The (10-10) surface of PbAl2ZrO6 in P-3m1 (6.0 Å film) was studied in hybrid DFT (HSE06), where its electron affinity (EA) equals 2.59 eV.

Within DFT-PBEsol, a sheet of Li2HfCl6 is found to have an electron affinity (EA) of 3.80 eV.

The (001) facet of TeSe in P2_12_12_1 (5.6 Å film) was studied in AM05, where its electron affinity (EA) equals 3.47 eV.

The (11-20) surface of YCuSe2 in P3m1 (8.1 Å film) was studied in N12-SX, where its electron affinity (EA) equals 2.66 eV.

Within WC, the (010) facet of Li2TaO3 in C2/m (8.8 Å film) is found to have an electron affinity (EA) of 2.81 eV.

Within DFT (r2SCAN), the (001) surface of RuInO4 in P2/c (10.4 Å film) (remark: not the ground state) is found to have an electron affinity (EA) of 5.44 eV.

The neutral Co vacancy in a sheet of CoFCl (36-atom cell) was studied in hybrid DFT (HSE06) (remark: doubtful), where its electron affinity (EA) equals 6.68 eV.

Within DFT (r2SCAN), the (11-20) facet of KScSe2 in R-3m (3.9 Å film) is found to have an electron affinity (EA) of 2.62 eV.

The (100) facet of BeCdSn2As4 in I-4 (11.6 Å film) was studied in hybrid DFT (HSE06), where its electron affinity (EA) equals 3.83 eV.

The (100) facet of Ba2OHI in C2/m (18.2 Å film) was studied in DFT-PBEsol, where its electron affinity (EA) equals 1.48 eV.

Within DFT-PBEsol, the (100) facet of Cd5STe4 in Imm2 (9.0 Å film) is found to have an electron affinity (EA) of 3.94 eV.

A neutral O vacancy in a sheet of CaOCl (24-atom cell) was studied in DFT (LDA), where its electron affinity (EA) equals 4.75 eV.